First-principles data

Within B3LYP, diopside (CaMgSi2O6) (C2/c) is found to have an elastic constant C33 of 272 GPa, an elastic constant C44 of 78.7 GPa and an elastic constant C66 of 63.7 GPa.